DFT results

* Cs$_2$Rb$_2$OBr$_2$ (space group I4/mmm), Cl on the O site, site fraction 1/5: PBEsol ΔE$_{sub}$ 0.04 eV